orthorhombic Ti2NF2Cl (Pmmm) (-1% uniaxial strain along [010]) was studied in PBEsol, where its longest center-to-vertex distance in the F coordination polyhedron equals 1.945 angstrom and its average lateral strain equals 0.106 %. orthorhombic Cd3F2Br2Cl2 (Fmmm) (+0.5% uniaxial strain along [001]) was studied in PBE, where its longest center-to-vertex distance in the F coordination polyhedron equals 2.155 angstrom and its average lateral strain equals -0.129 %. Within r2SCAN, orthorhombic Y2PF3 (Cmmm) is found to have a longest center-to-vertex distance in the F coordination polyhedron of 2.192 angstrom.